r2SCAN on HSE06 geometries run on ZB gallium arsenide, nearest-neighbor Se(As)–H(i) pair, defect charge +1, electron spin 1/2, point symmetry close to C_3v (remark: this charge is never the stable one) finished: total net spin on arsenic atoms = 0.21 electrons, total net spin on gallium atoms = 0.22 electrons, total net spin on hydrogen atoms = 0.22 electrons, total net spin on selenium atoms = 0.36 electrons
binary-encounter-Bethe (BEB) theory on G0W0 levels//ωB97X-D3(BJ) run on gaseous AlMe3(NMe3), name: trimethyl(trimethylamine)aluminium (remark: not checked against measurements) finished: electron impact energy at maximum σ_ion = 70 eV